DFT results

Within r²SCAN+rVV10 with HSE06 band edges, PdSb2(100) [Pa-3]/TbVO4(110) [I41/amd] (remark: this method failed a lab check: a barrier's change between two metals on one substrate; 4f levels left out) is found to have an electron barrier of 0.47 eV and a hole barrier of 3.98 eV.